Formula; Symmetry; Case; Theory; Remark; Result
InGaZnO4; P2/m; Mg on Zn's site next to Zn on Ga's site, Ga and Zn ordered in rows, charge -1, atom: O with 1 Ga at 1.85 Å, 1 Mg at 1.94 Å and 2 Zn at 1.95 to 2.34 Å, 1.9 Å from the defect; HSE06 ΔSCF on r2SCAN geometries; such values missed their lab check; "O 1s binding energy shift with respect to the corresponding site in the pristine bulk -1.00 eV; O 1s binding energy minus its site-averaged value in the defect-free lattice -0.93 eV"
amorphous indium gallium zinc oxide with an atomic ratio of In:Ga:Zn = 5:1:6; -; "O atom (neighbours In at 2.14 Å (which has 5 O), In at 2.14 Å (5 O), In at 2.20 Å (5 O), Zn at 2.33 Å (4 O); 2.58 Å from the defect) at an O vacancy holding two H (charge 0; as two H on metals; the missing O was bonded to 3 In; nearest metals In at 2.0 Å, In at 2.4 Å, In at 2.5 Å, In at 2.6 Å and In at 3.1 Å)"; LAK ΔSCF on r2SCAN geometries; "not checked against measurements; a learned potential made the glass; includes a lasting rearrangement of the glass"; ΔBE(O 1s) relative to the O mean in the defect-free film 0.03 eV
alpha-Al2O3; R-3c; interstitial H next to interstitial O, charge -1, atom: O with 1 H at 0.99 Å, 3 Al at 1.88 to 1.92 Å and 3 O at 2.08 to 2.32 Å, 1.0 Å from the defect; r2SCAN ΔSCF; such values missed their lab check; "EB(O 1s) − EB(O 1s, perfect crystal) -0.12 eV; initial-state term of ΔEB(O 1s) (defective minus perfect crystal) -0.39 eV; ΔEB(O 1s) due to final-state effects (vs. the pristine host) 0.27 eV"
SiO2 on Si0.75Ge0.25(001) pseudomorphic to Si; -; "O atom (bonded to 2 Si at 1.63 to 1.64 Å with an angle of 146°; 2.6 Å from the defect's centre; 4.5 Å into the amorphous SiO2 from the interface) at an O vacancy (charge 0; 3.0 Å into the amorphous SiO2 from the interface) in a stack"; PBEsol ΔSCF on HSE06 geometries; "atoms' shifts narrowly missed their lab check; one small model of the interface; the alloy is an ordered stand-in"; "oxygen 1s binding energy minus its average over the interior of the amorphous SiO2 lacking the defect -0.23 eV; O 1s core-level shift in the initial-state approximation, relative to the average for atoms inside the amorphous SiO2 in the absence of the defect 0.08 eV; final-state shift ΔEFS(O 1s) vs. the mean line inside a-SiO2 without the defect -0.31 eV"
dielectric stack of HfO2 on nitrided SiO2 on the (001) surface of silicon; -; "O atom (bonded to 2 Si at 1.66 to 1.68 Å and 1 Hf at 2.71 Å; 2.3 Å into the amorphous SiO2 from the SiO2/HfO2 interface nearest the channel's upper face) in a stack"; PBEsol ΔSCF on HSE06 geometries; "atoms' shifts narrowly missed their lab check; one small model of the interface"; "O 1s XPS chemical shift referenced to the mean line in the interior of the amorphous SiO2 above the channel 0.17 eV; ΔE_init(O 1s) relative to the mean binding energy inside the a-SiO2 on the channel's upper face 0.44 eV; final-state shift ΔE_final(O 1s) from the mean line inside the a-SiO2 on the upper channel surface -0.27 eV"
amorphous indium gallium zinc oxide with an atomic ratio of In:Ga:Zn = 1:1:4; -; "O atom (neighbours Zn at 1.92 Å (which has 4 O), Zn at 2.00 Å (4 O), Zn at 2.01 Å (4 O), Zn at 2.05 Å (4 O); 2.42 Å from the defect) at an O vacancy (charge +2; the missing O was bonded to 1 Ga and 3 Zn; nearest metals Zn at 2.2 Å, Zn at 2.4 Å, Ga at 2.4 Å, Zn at 2.6 Å and Ga at 3.1 Å)"; HSE06 ΔSCF on r2SCAN geometries; "not checked against measurements; a learned potential made the glass; without the cell's charged background, about 0.2 eV higher per unit of positive charge"; ΔBE(O 1s) relative to the O mean in the defect-free film 0.53 eV
amorphous In2O3; -; O atom (neighbours In at 2.11 Å (which has 5 O), In at 2.11 Å (5 O), In at 2.15 Å (5 O), In at 2.30 Å (5 O)), defect-free, quenched sample 3; LAK ΔSCF on r2SCAN geometries; "not checked against measurements; a learned potential made the glass"; ΔBE(O 1s) relative to the O mean in the defect-free film 0.71 eV
clean CoSi2(111) with the surface stacking sequence Si/Co/Si; -; O atom (bonded to 2 Si of the surface) of reacted N2O (split into N2 (on Co) and O (on Si)), adsorbed at an areal density of 0.91/nm²; r2SCAN ΔSCF on r2SCAN+rVV10 geometries; "not checked against measurements; other products may be lower"; "O 1s binding energy plus the adsorbate-free surface's work function minus the 1s binding energy of O bonded to N in gaseous N2O -6.24 eV; initial-state part of BE(O 1s) + Φ(adsorbate-free surface) − BE(1s of N-bonded O in N2O gas) -1.53 eV; O 1s BE shift due to final-state effects, referenced to O bound to N in N2O vapor (WF of the adsorbate-free surface added to the BE) -4.71 eV"
a-Al2O3/(-201) β-Ga2O3 heterostructure; -; "O atom (bonded to 2 Al at 1.77 to 1.78 Å and 1 Ga at 1.91 Å; 1.2 Å into the amorphous Al2O3 from the interface) in a stack"; r2SCAN ΔSCF on HSE06 geometries; "atoms' shifts narrowly missed their lab check; one small model of the interface; the glass has partly ordered; includes this model's interface dipole"; O 1s XPS chemical shift from the mean line in the interior of the β-Ga2O3 layer 0.50 eV
structurally distorted (100)-oriented cubic TaN with a bare surface; -; "O atom (in OH; bonded to H, and to Ta of the surface) of reacted acetylacetone (enol) (split into C5H7O (on Ta) and OH (on Ta)), adsorbed at an areal density of 0.65/nm²"; RPBE ΔSCF on r2SCAN+rVV10 geometries; "not checked against measurements; the thin slab distorts; the surface is metastable, as it has a lower form; the slab is probably too thin, so it may be 0.4 eV off; other products may be lower"; core-level O 1s binding-energy shift (relative to O bonded to H and C in gaseous Hacac, after adding the adsorbate-free surface's work function) -4.24 eV
SiO2 on Si(001); -; "O atom (bonded to 2 Si at 1.58 to 1.81 Å with an angle of 139°; 0.0 Å from the defect's centre; 4.0 Å into the amorphous SiO2 from the interface) at an O dangling bond (backed by one Si) (charge -1; 4.0 Å into the amorphous SiO2 from the interface) in a stack"; r2SCAN ΔSCF on HSE06 geometries; "atoms' shifts narrowly missed their lab check; one small model of the interface"; oxygen 1s binding energy minus its average over the interior of the amorphous SiO2 lacking the defect -2.62 eV
alpha-quartz SiO2; -; silicon-site magnesium neighboring an interstitial hydrogen atom, charge -1, atom: O with 1 H at 0.99 Å, 1 Si at 1.64 Å and 1 Mg at 2.07 Å, 1.0 Å from the defect; r2SCAN ΔSCF; such values missed their lab check; "EB(O 1s) − EB(O 1s, perfect crystal) 0.06 eV; initial-state term of ΔEB(O 1s) (defective minus perfect crystal) -0.18 eV; ΔEB(O 1s) due to final-state effects (vs. the pristine host) 0.24 eV"
amorphous In-Ga-Zn oxide (In:Ga:Zn = 4:2:3); -; "O atom (neighbours Ga at 1.90 Å (which has 4 O), Ga at 1.99 Å (4 O), In at 2.19 Å (5 O), In at 2.54 Å (5 O); 2.11 Å from the defect) at an O vacancy (charge +2; the missing O was bonded to 3 In; nearest metals In at 2.3 Å, In at 2.4 Å, In at 2.7 Å, Ga at 3.0 Å and Zn at 3.1 Å)"; LAK ΔSCF on r2SCAN geometries; "not checked against measurements; a learned potential made the glass; includes a lasting rearrangement of the glass; without the cell's charged background, about 0.2 eV higher per unit of positive charge"; ΔBE(O 1s) relative to the O mean in the defect-free film 0.69 eV
monoclinic Ga2O3; -; oxygen-site sulfur neighboring an oxygen vacancy, charge 0, on the O site with 3 Ga at 1.84 to 1.94 Å, atom: O with 3 Ga at 1.84 to 1.96 Å, 2.8 Å from the defect; r2SCAN ΔSCF; such values missed their lab check; "O 1s binding energy shift with respect to the corresponding site in the pristine bulk 0.17 eV; O 1s binding energy minus its site-averaged value in the defect-free lattice -0.06 eV; initial-state contribution to the O 1s core-level shift relative to the same site in the perfect crystal 0.30 eV; final-state relaxation contribution to the O 1s BE shift from the perfect-lattice value at the same site -0.13 eV"
HfZrO4; Pc; Ag on Hf's site, polar orthorhombic phase, Hf and Zr in alternate (001) planes, charge -3, atom: O with 2 Zr at 2.09 to 2.11 Å, 1 Hf at 2.15 Å and 1 Ag at 2.32 Å, 2.3 Å from the defect; HSE06 ΔSCF on r2SCAN geometries; such values missed their lab check; "O 1s binding energy shift with respect to the corresponding site in the pristine bulk -1.06 eV; O 1s binding energy minus its site-averaged value in the defect-free lattice -0.83 eV"
HfSiO4; I41/amd; interstitial H next to interstitial H, charge 0, atom: O with 1 Si at 1.63 Å and 2 Hf at 2.14 to 2.24 Å, 2.2 Å from the defect; r2SCAN ΔSCF; such values missed their lab check; "EB(O 1s) − EB(O 1s, perfect crystal) 0.14 eV; initial-state term of ΔEB(O 1s) (defective minus perfect crystal) 0.18 eV; ΔEB(O 1s) due to final-state effects (vs. the pristine host) -0.04 eV"
hydroxylated h-La2O3(0001) with 10.0 OH nm⁻²; -; "O atom (in CH3O3S; bonded to S, and to 2 La of the surface; accepting an H bond from O) of the adsorbed product of the step OH* + MeSO3H → O3SMe* + H2O, adsorbed at an areal density of 0.83/nm²"; PBEsol ΔSCF on r2SCAN+rVV10 geometries; "not checked against measurements; one of several forms of this termination; the surface is metastable, as it has a lower form; the product may have lower forms; a little less sure, as it converged slowly"; O 1s binding energy shift relative to O bonded to S in gas-phase methanesulfonic acid -2.36 eV
amorphous Al2O3 on amorphous SiO2; -; "O atom (bonded to 3 Al at 1.78 to 1.85 Å; 2.5 Å from the defect's centre; 0.7 Å into the amorphous Al2O3 from the interface) at interstitial H (charge -1; 0.3 Å into the amorphous SiO2 from the interface) in a stack"; PBEsol ΔSCF on HSE06 geometries; "atoms' shifts narrowly missed their lab check; one small model of the interface; includes a wider rearrangement of the stack; atoms move off their sites"; "oxygen 1s binding energy minus its average over the interior of the amorphous Al2O3 lacking the defect -0.68 eV; O 1s core-level shift in the initial-state approximation, relative to the average for atoms inside the amorphous Al2O3 in the absence of the defect -0.73 eV; final-state shift ΔEFS(O 1s) vs. the mean line inside a-Al2O3 without the defect 0.05 eV"
amorphous ZrO2 on amorphous Al2O3; -; "O atom (bonded to 4 Zr at 2.02 to 2.82 Å; 5.7 Å into the amorphous ZrO2 from the interface) in a stack"; r2SCAN ΔSCF on HSE06 geometries; "atoms' shifts narrowly missed their lab check; one small model of the interface"; O 1s BE shift (reference: mean peak position inside the amorphous ZrO2 film) -0.26 eV
amorphous indium gallium zinc oxide with an atomic ratio of In:Ga:Zn = 1:2:1; -; O atom (of those within 4 Å) whose 1s level changes most at an O vacancy (charge +2); LAK ΔSCF on r2SCAN geometries; "not checked against measurements; a learned potential made the glass; without the cell's charged background, about 0.2 eV higher per unit of positive charge; some sites include a lasting rearrangement of the glass"; "mean O 1s core-level binding-energy shift over 16 sites (relative to the O mean in the defect-free film) 0.35 eV; minimum ΔEB(O 1s) over 16 sites, referenced to the mean for O in the defect-free film -0.49 eV; O 1s core-level binding energy shift relative to the O average in the defect-free film (maximum over 16 sites) 0.95 eV"
amorphous indium gallium zinc oxide with an atomic ratio of In:Ga:Zn = 2:1:1; -; "O atom (of a hydroxyl; neighbours Zn at 1.92 Å (which has 4 O), In at 2.28 Å (6 O), In at 2.33 Å (5 O); H at 0.991 Å; 0.99 Å from the defect) at interstitial H (charge -1; as a hydroxyl; nearest metals Zn at 2.4 Å, Zn at 2.5 Å, In at 2.6 Å, In at 2.8 Å and In at 3.0 Å)"; LAK ΔSCF on r2SCAN geometries; "a learned potential made the glass; metals trap two of the electrons, and in HSE06 such forms are almost never as stable as charge +1; without the cell's charged background, about 0.2 eV higher per unit of positive charge"; ΔBE(O 1s) relative to the O mean in the defect-free film 1.21 eV
a-In-Zn-O (cation ratio In:Zn = 1:1); -; "O atom (of a hydroxyl; neighbours In at 2.16 Å (which has 6 O), In at 2.18 Å (5 O); H at 0.986 Å; 0.99 Å from the defect) at interstitial H (charge -1; as a hydroxyl; nearest metals In at 2.6 Å, In at 2.6 Å, Zn at 2.7 Å, In at 2.7 Å and In at 2.9 Å)"; r2SCAN ΔSCF; "a learned potential made the glass; it may ionize in a larger cell; metals trap two of the electrons, and in HSE06 such forms are almost never as stable as charge +1; without the cell's charged background, about 0.2 eV higher per unit of positive charge"; ΔBE(O 1s) relative to the O mean in the defect-free film 0.79 eV
hydroxylated monoclinic HfO2(-111), with 2.3 terminal OH and 2.3 bridging OH per nm²; -; "O atom (in C5MoO5; bonded to C; O-C 1.15 Å) of the adsorbed product of the step Mo(CO)6 → Mo(CO)5* + CO, coverage 0.76 per nm²"; PBEsol ΔSCF on r2SCAN+rVV10 geometries; "not checked against measurements; the product may have lower forms"; core-level O 1s binding-energy shift (relative to O bonded to C in gaseous hexacarbonylmolybdenum) -2.01 eV
amorphous Al2O3 on an amorphous InGaZn4O7 substrate; -; "O atom (bonded to 1 H at 0.98 Å and 2 Zn at 1.93 to 1.97 Å; bonded to the added H; 1.2 Å into the amorphous InGaZn4O7 from the interface) at Si on Zn's site with added H (charge +1; 2.6 Å into the amorphous InGaZn4O7 from the interface) in a stack"; HSE06 ΔSCF; "atoms' shifts narrowly missed their lab check; one small model of the interface; includes a wider rearrangement of the stack"; oxygen 1s binding energy minus its average over the interior of the amorphous InGaZn4O7 lacking the defect 1.28 eV